DFT results

the aqueous cleavage of the Sc-N bond of Sc(OH)2(H2O)-NHSc(OH)2(H2O) (a cluster model of ScN) by HF2⁻, 3 further explicit waters, etchant at 1 mol/L, a path on which the metal first binds the new group | r²SCAN-D4/SMD//B3LYP-D4 (remark: this method missed its lab check; includes the metal's uptake of water; the metal may hold too few waters; forms with a further bridge, which can be much lower, were left out) | ΔG of the product complex vs. separated reactants (25 °C) -199.4 kJ mol⁻¹
H3PO4-aided B-O hydrolysis step in the aqueous etching of borosilicate glass (cluster model B(OH)2-OSi(OH)3), 3 added explicit waters, c(etchant) = 1 mol/L, along the associative path | PBE0-D3(BJ)/SMD//B3LYP-D4 (remark: this method missed its lab check) | ΔG of the product complex vs. separated reactants (25 °C) 16.6 kJ mol⁻¹
the aqueous cleavage of the Ta-O bond of TaO(OH)2-OTaO(OH)2 (a cluster model of Ta2O5) by F⁻, 6 further explicit waters, etchant at 1 mol/L, a path on which the metal first binds the new group | LC-ωPBE-D3(BJ)/SMD//B3LYP-D4 (remark: this method missed its lab check; includes the metal's uptake of water; the metal may hold too few waters; forms with a further bridge, which can be much lower, were left out) | ΔG of the product complex vs. separated reactants (25 °C) -108.8 kJ mol⁻¹
aqueous reaction of HF2⁻ with [Al(OH)3-OSi(OH)3]⁻ (a cluster representing a silicate of Al) that breaks the Al–O bond, explicit solvation by 3 further H2O, 1 mol dm⁻³ etchant, mechanism in which the metal first coordinates the new ligand | LC-ωPBE-D3(BJ)/SMD//B3LYP-D4 (remark: this method missed its lab check; continuum solvation is poor at so high a charge; includes the metal's uptake of water; the metal may hold too few waters; forms with a further bridge, which can be much lower, were left out) | ΔG of the product complex vs. separated reactants (25 °C) -7.4 kJ mol⁻¹
HF-mediated In–P bond scission in the InP model cluster In(OH)2(H2O)-PH2 in water, explicit solvation by 2 further H2O, 1 mol dm⁻³ etchant, mechanism in which the metal first coordinates the new ligand | PBE0-D3(BJ)/SMD//B3LYP-D4 (remark: this method missed its lab check; includes the metal's uptake of water; the metal may hold too few waters) | ΔG of the product complex vs. separated reactants (25 °C) 26.7 kJ mol⁻¹
Ge–Si bond cleavage in Ge(SiH3)(OH)2-SiH3 (a cluster model of SiGe) by OH⁻ in aqueous solution, 4 added explicit waters, c(etchant) = 1 mol/L, along the associative path | PBE0-D3(BJ)/SMD//B3LYP-D4 (remark: this method missed its lab check) | ΔG of the product complex vs. separated reactants (25 °C) -4.7 kJ mol⁻¹
Hf–O bond cleavage in HfF3-OHf(OH)3 (a cluster model of HfO2) by HF2⁻ in aqueous solution, explicit solvation by 3 further H2O, 1 mol dm⁻³ etchant, mechanism in which the metal first coordinates the new ligand | ωB97M-V/C-PCM//B3LYP-D4 (remark: this method missed its lab check; includes the metal's uptake of water; the metal may hold too few waters; forms with a further bridge, which can be much lower, were left out) | ΔG of the product complex vs. separated reactants (25 °C) -251.8 kJ mol⁻¹
the aqueous cleavage of the Ga-O bond of GaF2(H2O)-OGa(OH)2(H2O) (a cluster model of Ga2O3) by HF2⁻, 3 further explicit waters, etchant at 1 mol/L, a path on which the metal first binds the new group | ωB97M-V/SMD//B3LYP-D4 (remark: this method missed its lab check; includes the metal's uptake of water; the metal may hold too few waters; forms with a further bridge, which can be much lower, were left out) | ΔG of the product complex vs. separated reactants (25 °C) -39.7 kJ mol⁻¹
the aqueous cleavage of the Zr-O bond of Zr(OH)F2-OZr(OH)3 (a cluster model of ZrO2) by F⁻, 3 further explicit waters, etchant at 1 mol/L, a path on which the metal first binds the new group | LC-ωPBE-D3(BJ)/SMD//B3LYP-D4 (remark: this method missed its lab check; includes the metal's uptake of water; the metal may hold too few waters; forms with a further bridge, which can be much lower, were left out) | ΔG of the product complex vs. separated reactants (25 °C) -81.4 kJ mol⁻¹
the aqueous oxidation of the Zn-S bond of Zn(OH)(H2O)2-SH (a cluster model of ZnS) by Br2, 3 further explicit waters, etchant at 1 mol/L, multistep oxidation | ωB97M-V/C-PCM//B3LYP-D4 (remark: this method missed its lab check; includes the metal's uptake of water; the metal may hold too few waters) | ΔG of the product complex vs. separated reactants (25 °C) -142.3 kJ mol⁻¹
Br2-induced oxidation in water of the In–N linkage in an InCl2(H2O)–NH2 cluster representing InN, multistep oxidation in 1 M etchant with 3 extra explicit solvent waters | PBE0-D3(BJ)/SMD//B3LYP-D4 (remark: this method missed its lab check; includes the metal's uptake of water; the metal may hold too few waters) | ΔG of the product complex vs. separated reactants (25 °C) -32.8 kJ mol⁻¹
aqueous oxidation of the Si-H bond of SiF3-H by peracetic acid with HF, stepwise oxidation by 1 molar preassociated etchant with 3 added explicit waters | LC-ωPBE-D3(BJ)/SMD//B3LYP-D4 (remark: this method missed its lab check) | ΔG of the product complex vs. separated reactants (25 °C) -474.1 kJ mol⁻¹
aqueous cleavage of the Ga-O bond of Ga(OH)2(H2O)-OZn(OH)(H2O)2 (a cluster model of an oxide of In, Ga, Zn or Sn, such as IGZO or ITO) by HF with H3O⁺, route starting with metal binding of the new group, in 1 M pre-associated etchant with 3 extra explicit solvent waters | ωB97M-V/SMD//B3LYP-D4 (remark: this method missed its lab check; a structure keeps a stray imaginary mode; includes the metal's uptake of water; the metal may hold too few waters; forms with a further bridge, which can be much lower, were left out) | ΔG of the product complex vs. separated reactants (25 °C) -99.0 kJ mol⁻¹
the aqueous cleavage of the Si-O bond of Si(OSiH3)3-OSiH3 (a cluster model of SiO2) by two HF, 3 further explicit waters, etchant at 1 mol/L, its parts already together, associative path | PBE0-D3(BJ)/SMD//B3LYP-D4 (remark: this method missed its lab check) | ΔG of the product complex vs. separated reactants (25 °C) 35.5 kJ mol⁻¹
Y–O bond cleavage in Y(OH)F(H2O)-OY(OH)2(H2O) (a cluster model of Y2O3) by HF2⁻ in aqueous solution, explicit solvation by 3 further H2O, 1 mol dm⁻³ etchant, mechanism in which the metal first coordinates the new ligand | r²SCAN-D4/SMD//B3LYP-D4 (remark: this method missed its lab check; includes the metal's uptake of water; the metal may hold too few waters; forms with a further bridge, which can be much lower, were left out) | ΔG of the product complex vs. separated reactants (25 °C) -116.1 kJ mol⁻¹
the aqueous cleavage of the Si-O bond of Si(OH)2F-OSiH3 (a cluster model of SiO2) by HF with H3PO4, 3 further explicit waters, etchant at 1 mol/L, its parts already together, associative path | PBE0-D3(BJ)/SMD//B3LYP-D4 (remark: this method missed its lab check) | ΔG of the product complex vs. separated reactants (25 °C) 13.3 kJ mol⁻¹